First-principles data

crystal & space group & case & theory & result \\
\hline
LiCaAlBi2 & P3m1 & - & HSE06 & net magnetic moment 0.00 μB/atom \\
Ag$_2$ZnGeTe$_4$ & I-4, No. 82 & temperature: 300 & HSE06 & lattice thermal conductivity in its best direction at 300 K by the Boltzmann equation in HSE06 1.61 W/(m K); mean lattice thermal conductivity with one isotope of each element at 300 K by the Boltzmann equation in HSE06 1.59 W/(m K); share of the heat-carrying phonons' scattering that is by four-phonon collisions at 300 K by the Boltzmann equation in HSE06 21.7 %; free path beyond which half of the heat is carried at 300 K by the Boltzmann equation in HSE06 84.7 nm; lattice thermal conductivity along a at 300 K by the Boltzmann equation in HSE06 1.56 W/(m K); lattice thermal conductivity along b at 300 K by the Boltzmann equation in HSE06 1.56 W/(m K) \\